Simulation summary

formula & case & theory & remark & smallest interatomic distance between non-bonded adsorbate H and surface Ir atoms [angstrom] & largest change in B-H bond length on adsorption [angstrom] \\
\hline
B$_{2}$H$_{6}$ adsorbed on Ir(111)-(2×2)-O with 0.25 ML O in fcc hollows & undissociated, 0.98 molecules/nm² & r2SCAN+rVV10 & at best metastable, as a reacted form is lower in r2SCAN+rVV10 & 2.61 & 0.012 \\